Q: What does r2SCAN give for PdSn(BO₃)₂ (P-1, #2)?
A: The bulk over shear modulus is 2.07, the longitudinal sound speed is 6.51 km/s, the transverse sound speed is 3.53 km/s, the mean sound speed is 3.94 km/s, the Debye temperature is 535 K and the minimum lattice thermal conductivity is 1.6 W/(m K).

Q: What does r2SCAN give for La₂ZnRuO₆ (R-3, #148)?
A: The hole mass (in the ab plane) is 12 m_e and the hole mass (along c) is 3.2 m_e.